Calculated properties

Calculations on Mg14SnSe16 (I4/mmm) with r2SCAN+rVV10 yield a net spin moment of 0.00 μ_B/atom.
With r2SCAN, we obtain for CrMg2O5 (C2/m, no. 12) a net spin moment of 0.00 μ_B/atom.
With SCAN, we obtain for ZrMoO4 (P21/c) (remark: the magnetic order is undecided) a net spin moment of 0.00 μ_B/atom.
With r2SCAN+rVV10, we obtain for Mg2S3Se5Sn3 (P213, no. 198) a net spin moment of 0.00 μ_B/atom.